DFT results

According to PBEsol ΔSCF on r²SCAN+rVV10 geometries, a W atom (in F4W; bonded to 4 F, and to 2 O of the surface) of the adsorbed product of the step O-H* + O-WF5* → (O)2WF4* + HF (earlier: WF6 binds at O-H and loses F as HF) on α-cristobalite SiO2(101) slab with single (Q3) silanols at a coverage of 4.9 nm⁻² (surface coverage 0.61 nm⁻²) (remark: not checked against measurements; the product may have lower forms; less sure, as electrons probably drifted into a level that the hole pulls down; less sure for a transition metal in a compound) has a W 4f7/2 binding energy shift relative to W bonded to 6 F in gas-phase WF6 of -2.28 eV.
According to RPBE on r²SCAN+rVV10 geometries, a ferroelectric Pca2_1 Hf0.5Zr0.5O2(001) film sandwiched between N-terminated TiN(111) electrodes under short-circuit conditions (thickness: 10 cation planes, alloy: ordered, electrodes: TiN (B1) strained to the film, model: abrupt single-domain, P reference: cubic fluorite) (remark: the same calculation in HSE06 missed its lab check; an electrode reconstructed) has an electron barrier Φe at the interface with negative bound polarization charge of 2.35 eV, an EC − EF at the interface that the polarisation points towards of 3.92 eV, a p-type SBH (polarization away from the interface) of 1.82 eV and a Φp (P pointing toward the interface) of 0.25 eV.
At the DFT (r2SCAN) level, a Zn atom (bonded to 4 O; 2.62 Å from the defect) at interstitial H (charge +1; as a hydroxyl; nearest metals Zn at 2.4 Å, Zn at 2.6 Å, Zn at 2.6 Å, Zn at 2.8 Å and Zn at 2.9 Å) in a-In-Zn-O (cation ratio In:Zn = 1:5) (remark: not checked against measurements; a learned potential made the glass; includes a lasting rearrangement of the glass; without the cell's charged background, about 0.2 eV higher per unit of positive charge; with the core hole its sign may differ) shows an initial-state chemical shift of the Zn 1s binding energy from its mean in the defect-free film of -0.11 eV and a defect-induced initial-state shift in the Zn 1s binding energy of the same atom of -0.03 eV.
At the r²SCAN+rVV10 on rescaled rev-vdW-DF2 geometries level, subsurface B_i at the Ni-terminated δ-Ni2Si(100) surface (b < a < c setting, B coverage 1.9 nm⁻², lowest-energy site 2.15–4.3 Å deep) (remark: the same calculation in rev-vdW-DF2 missed its lab check on pure metals; a host atom moved far off its site; metastable, as a structure with a displaced host atom lies lower) shows an energy difference ΔE with respect to B at the surface adsorption site of 1.25 eV.
According to rev-vdW-DF2, the reaction H2* + O* → OH* + H* on Si-terminated Mo3Si(110) precovered with 14.8 Si per nm² (slab area 1.35 × 10⁻¹⁴ cm² per cell) (remark: this method missed its lab check on clean surfaces' barriers; the layer has a lower arrangement that the search missed; the barrier may be too high, as the path starts above the reactants' lowest state; the surface itself rearranges; a lower path, on which other bonds change too, may exist; it binds differently on the clean surface) has a transition-state energy relative to that on the clean surface, both referenced to the gas phase of 0.83 eV.
According to ωB97M-V//ωB97X-D3(BJ), the gas-phase oxidative addition MoCl4 + Cl2 → MoCl6 (remark: this method missed its lab check on activation energies) has a ΔH‡(298 K) relative to separated reactants on the triplet surface of 95.8 kJ mol⁻¹.
At the ωB97X-D3(BJ) level, the insertion SiBr4(g) + SiF2(g) → SiBr3SiBrF2(g) shows a Hirshfeld charge on the less positive Si at the reaction site in the product of 0.19 e and a Hirshfeld charge on the more positive Si at the reaction site in the product of 0.37 e.
At the PBEsol on HSE06 geometries level, the V_Al–H_i center in θ-Al2O3 (charge -1, spin 1/2, on the Al site with 4 O at a mean 1.77 Å, about Cs symmetry, nucleus: Al with 4 O at 1.73 to 1.79 Å, 3.19 Å from the atom with the most spin) (remark: the isotropic part lacks core polarization) shows a ²⁷Al isotropic hyperfine coupling constant of -0.84 MHz and an axial part b of the aluminum-27 hyperfine interaction (A∥ = A_iso + 2b) of 0.48 MHz.
According to DFT (r2SCAN), an O atom (bonded to 1 In and 1 Ga; 2.71 Å from the defect) at interstitial H (charge +1; as a hydroxyl; nearest metals In at 2.5 Å, In at 2.7 Å, In at 2.9 Å, In at 3.0 Å and In at 3.1 Å) in amorphous In-Ga oxide (In:Ga = 3:1) (remark: such values missed their lab check; a learned potential made the glass) has a C_Q (e²qQ/h) of ¹⁷O of -5.96 MHz and a quadrupole asymmetry parameter η of 0.68.
According to PBEsol on r²SCAN geometries, Ge diffusing by the vacancy mechanism in IrAl (No. 221) (substituting for Al, as a complex with a vacant Al site) (remark: the same calculation in r2SCAN missed its lab check; an upper bound) has an Ea for diffusion at constant cv of 2.08 eV.
According to r²SCAN ΔSCF, a metal with a share of the trapped electrons at interstitial H (charge -1; with two electrons trapped on metals) in amorphous In-Ga-Zn oxide (In:Ga:Zn = 3:1:1) (remark: not checked against measurements; a learned potential made the glass; without the cell's charged background, about 0.2 eV higher per unit of positive charge; most sites may ionize in a larger cell; most sites include a lasting rearrangement of the glass; most sites are probably less stable than at charge +1) has a Ga 2p XPS binding-energy shift from the element's average in the defect-free film (mean over 9 Ga-occupied sites) of -0.62 eV, a lowest Ga 2p chemical shift from the mean gallium binding energy in the defect-free film (9 sites where the atom is gallium) of -0.87 eV and a highest Ga 2p core-level shift among 9 Ga sites, relative to the mean Ga 2p binding energy of the defect-free film of -0.22 eV.
At the ωB97M-V/SMD//B3LYP-D4 with 12 explicit outer waters level, [MoO2(C2HO4)2(H2O)] in aqueous solution (octahedral, singlet, ligand bound by 3 carboxyl O, protonated at carboxyl O ×2; ligand, in any protonation state: oxalate) shows a summed IAO partial charge of the outer waters of 0.34 e.
At the TASK level, a regular Ge-Ge bond with added 2 F near the interface of nitrided GeO2 on Ge(001) (1.1 Å into the Ge from interface 2) (remark: one site in one model; shallow levels aren't counted) shows a q for all EF within the Ge band gap of 0.00 e.
According to DFT-PBEsol, a single Sn adatom at an A step (with a square microfacet) of Ru(0001) has an adatom energy at the step bottom relative to the terrace of -1.091 eV.
At the r²SCAN+rVV10 level, single Ca atom on freestanding 1T-HfS2 monolayer with one S vacancy in the top S layer (saddle-point geometry for through-sheet diffusion) shows a height above the mid-plane of the sheet of -1.86 Å, a net atomic charge of Ca from Bader analysis of 1.51 e, a shortest calcium–sulfur distance of 2.57 Å, a shortest calcium–hafnium distance of 3.25 Å and a deformation energy, E_def, of the 2D sheet of 4.98 eV.
At the DFT (r2SCAN) level, an O atom (bonded to 3 Ga; 2.72 Å from the defect) at an O vacancy holding one H (charge +1; as H on metal; the missing O was bonded to 3 Ga; nearest metals Ga at 1.7 Å, Ga at 1.9 Å, Ga at 2.3 Å, Ga at 3.0 Å and Ga at 3.7 Å) in amorphous Ga2O3 (remark: such values missed their lab check; a learned potential made the glass) shows a C_Q (e²qQ/h) of ¹⁷O of 4.72 MHz and a quadrupole asymmetry parameter η of 0.43.